First-principles data

Crystal	Space group	Case	Functional	Cell volume per atom [Å3/atom]
cubic BiAgCs$_2$Br$_6$	Fm$\bar{3}$m	at 6 GPa	DFT (PBEsol)	30.2